## transition state of the gas-phase reaction MoOF4 + SiH(OSiH3)3 → MoH(OSi(OSiH3)3)F4, singlet path; second reactant: a molecular model of a hydride; surface modeled: silica
ωB97X-D3(BJ) results
modulus of the imaginary frequency ω‡: 217 cm^-1
length of the extra molybdenum-silicon bond connecting the two reaction partners: 2.87 Å
Mo-Si Mayer bond order (extra bond between the reactants): 0.27
sum of Hirshfeld atomic charges Σq over the fragment from reactant 1: -0.02 e

## the transition state of the gas-phase oxidative addition Rh(EtCp) + SiH2Cl2 → Rh(SiH2Cl)(EtCp)Cl, singlet path, step 2 of 2
ωB97X-D3(BJ) results
modulus of the imaginary frequency ω‡: 115 cm^-1
length of the extra rhodium-chlorine bond connecting the two reaction partners: 2.47 Å
Rh-Cl Mayer bond order (extra bond between the reactants): 0.42
sum of Hirshfeld atomic charges Σq over the fragment from reactant 1: 0.20 e